Computed values

Formula, Space group, Functional, Remark, Result
ScZn2Ga, P4/mmm, MACE-MPA-0 (machine-learned potential), -, elastic modulus C44 59.71 GPa; Voigt-Reuss-Hill Poisson ratio ν_VRH 0.256
KLi2Au3P2, R-3m, SevenNet-0+D3(BJ) (machine-learned potential), doubtful: the cell is unstable against strain in DFT, elastic modulus C44 19.78 GPa; Voigt-Reuss-Hill Poisson ratio ν_VRH 0.375; longitudinal wave speed cL in a polycrystal 2.858 km s⁻¹; S-wave velocity of the polycrystalline material 1.279 km s⁻¹; Debye temperature from elastic constants 157.7 K
rhombohedral Ba3 O9 Sc4, R-3m, MACE-MPA-0+D3(BJ) (machine-learned potential), -, elastic modulus C44 45.21 GPa; Voigt-Reuss-Hill Poisson ratio ν_VRH 0.273; longitudinal wave speed cL in a polycrystal 6.397 km s⁻¹; S-wave velocity of the polycrystalline material 3.574 km s⁻¹; Debye temperature from elastic constants 485.5 K
NbPd7, I4/mmm, PET-MAD-S 1.6 (machine-learned potential), -, elastic modulus C44 83.73 GPa; Voigt-Reuss-Hill Poisson ratio ν_VRH 0.337; longitudinal wave speed cL in a polycrystal 4.745 km s⁻¹; S-wave velocity of the polycrystalline material 2.355 km s⁻¹; Debye temperature from elastic constants 317.8 K
Rb2KAs, P63/mmc, SevenNet-0 (machine-learned potential), -, elastic modulus C44 7.93 GPa; Voigt-Reuss-Hill Poisson ratio ν_VRH 0.242; longitudinal wave speed cL in a polycrystal 2.758 km s⁻¹; S-wave velocity of the polycrystalline material 1.609 km s⁻¹; Debye temperature from elastic constants 152.4 K
tetragonal Ca1 Si1 Sr1, P4/nmm, SevenNet-l3i5 (machine-learned potential), -, elastic modulus C44 13.86 GPa; Voigt-Reuss-Hill Poisson ratio ν_VRH 0.285; longitudinal wave speed cL in a polycrystal 4.542 km s⁻¹; S-wave velocity of the polycrystalline material 2.491 km s⁻¹; Debye temperature from elastic constants 261.9 K
rhombohedral Ba1 Ir1 Ni1 Zn1, R3m, MACE-MPA-0 (machine-learned potential), -, elastic modulus C44 8.13 GPa; Voigt-Reuss-Hill Poisson ratio ν_VRH 0.352
rhombohedral Al1 Ca1 Ga1 Ir1, R3m, MACE-MPA-0 (machine-learned potential), -, elastic modulus C44 25.10 GPa; Voigt-Reuss-Hill Poisson ratio ν_VRH 0.280; longitudinal wave speed cL in a polycrystal 4.163 km s⁻¹; S-wave velocity of the polycrystalline material 2.303 km s⁻¹; Debye temperature from elastic constants 276.8 K
Co6PdNi, P3m1, SevenNet-0 (machine-learned potential), -, elastic modulus C44 55.57 GPa; Voigt-Reuss-Hill Poisson ratio ν_VRH 0.355; longitudinal wave speed cL in a polycrystal 5.562 km s⁻¹; S-wave velocity of the polycrystalline material 2.638 km s⁻¹; Debye temperature from elastic constants 389.8 K
tetragonal Cu1 Ru4 Ti5, P4/m, PET-MAD-S 1.6 (machine-learned potential), -, elastic modulus C44 76.39 GPa; Voigt-Reuss-Hill Poisson ratio ν_VRH 0.274; longitudinal wave speed cL in a polycrystal 5.572 km s⁻¹; S-wave velocity of the polycrystalline material 3.107 km s⁻¹; Debye temperature from elastic constants 421.9 K
trigonal Mg1 Pb2 S3, P-3m1, PET-MAD-S 1.6 (machine-learned potential), -, elastic modulus C44 41.76 GPa; Voigt-Reuss-Hill Poisson ratio ν_VRH 0.284; longitudinal wave speed cL in a polycrystal 4.050 km s⁻¹; S-wave velocity of the polycrystalline material 2.226 km s⁻¹; Debye temperature from elastic constants 257.4 K
SiGe4C3, I-42m, GFN1-xTB (tight binding), -, elastic modulus C44 82.92 GPa; Voigt-Reuss-Hill Poisson ratio ν_VRH 0.268; Vickers hardness predicted by an empirical model 10.26 GPa; longitudinal wave speed cL in a polycrystal 6.630 km s⁻¹; S-wave velocity of the polycrystalline material 3.734 km s⁻¹; Debye temperature from elastic constants 500.4 K
MnCoAl, P4/nmm, MACE-MPA-0 (machine-learned potential), -, elastic modulus C44 144.6 GPa; Voigt-Reuss-Hill Poisson ratio ν_VRH 0.255; longitudinal wave speed cL in a polycrystal 6.610 km s⁻¹; S-wave velocity of the polycrystalline material 3.790 km s⁻¹; Debye temperature from elastic constants 555.4 K
cubic Ag1 Bi1 Mg1, F-43m, PBEsol, -, elastic modulus C44 24.75 GPa; Voigt-Reuss-Hill Poisson ratio ν_VRH 0.361; longitudinal wave speed cL in a polycrystal 3.284 km s⁻¹; S-wave velocity of the polycrystalline material 1.530 km s⁻¹; Debye temperature from elastic constants 177.0 K
Cs2MgCrH6, P-3m1, HSE06, -, elastic modulus C44 5.95 GPa; maximum local spin moment 1.604 μ_B; Voigt-Reuss-Hill Poisson ratio ν_VRH 0.254; longitudinal wave speed cL in a polycrystal 3.262 km s⁻¹; S-wave velocity of the polycrystalline material 1.873 km s⁻¹; Debye temperature from elastic constants 237.7 K
tetragonal Co8 Cu1, I4/mmm, SevenNet-l3i5 (machine-learned potential), -, elastic modulus C44 120.0 GPa; Voigt-Reuss-Hill Poisson ratio ν_VRH 0.318; longitudinal wave speed cL in a polycrystal 5.266 km s⁻¹; S-wave velocity of the polycrystalline material 2.721 km s⁻¹; Debye temperature from elastic constants 408.1 K
Hf5Rh4Cu, P4/mmm, PET-MAD-S 1.6 (machine-learned potential), -, elastic modulus C44 37.44 GPa; Voigt-Reuss-Hill Poisson ratio ν_VRH 0.413; longitudinal wave speed cL in a polycrystal 3.762 km s⁻¹; S-wave velocity of the polycrystalline material 1.451 km s⁻¹; Debye temperature from elastic constants 189.7 K
rhombohedral Co6 Nb1 Ta6, R-3m, MACE-MPA-0 (machine-learned potential), -, elastic modulus C44 61.17 GPa; Voigt-Reuss-Hill Poisson ratio ν_VRH 0.342; longitudinal wave speed cL in a polycrystal 5.007 km s⁻¹; S-wave velocity of the polycrystalline material 2.457 km s⁻¹; Debye temperature from elastic constants 337.3 K
tetragonal Sb1 Te1 Y2, P4/mmm, PET-OMAD-S (machine-learned potential), -, elastic modulus C44 15.48 GPa; Voigt-Reuss-Hill Poisson ratio ν_VRH 0.291; longitudinal wave speed cL in a polycrystal 4.088 km s⁻¹; S-wave velocity of the polycrystalline material 2.218 km s⁻¹; Debye temperature from elastic constants 242.2 K
AgGaO2, I-42d, SevenNet-l3i5 (machine-learned potential), -, elastic modulus C44 9.03 GPa; maximum phonon frequency at Γ (simulation cell) 691.8 cm⁻¹; Voigt-Reuss-Hill Poisson ratio ν_VRH 0.444; longitudinal wave speed cL in a polycrystal 4.418 km s⁻¹; S-wave velocity of the polycrystalline material 1.404 km s⁻¹; Debye temperature from elastic constants 196.7 K
tetragonal Pd1 Pt2 Ti2, P4/mbm, MACE-MPA-0 (machine-learned potential), -, elastic modulus C44 64.88 GPa; Voigt-Reuss-Hill Poisson ratio ν_VRH 0.369
Fe7Co2, P-3m1, MEAM (force field), -, elastic modulus C44 69.72 GPa; Voigt-Reuss-Hill Poisson ratio ν_VRH 0.316; longitudinal wave speed cL in a polycrystal 6.116 km s⁻¹; S-wave velocity of the polycrystalline material 3.174 km s⁻¹; Debye temperature from elastic constants 466.7 K
WC-type ZrSe, P-6m2, r2SCAN, -, elastic modulus C44 121.4 GPa; Voigt-Reuss-Hill Poisson ratio ν_VRH 0.241; longitudinal wave speed cL in a polycrystal 5.732 km s⁻¹; S-wave velocity of the polycrystalline material 3.349 km s⁻¹; Debye temperature from elastic constants 406.5 K
trigonal Co2 Cu4 Ni1 Pt1, P3m1, EAM (force field), -, elastic modulus C44 42.71 GPa; Voigt-Reuss-Hill Poisson ratio ν_VRH 0.339; longitudinal wave speed cL in a polycrystal 4.408 km s⁻¹; S-wave velocity of the polycrystalline material 2.176 km s⁻¹; Debye temperature from elastic constants 319.4 K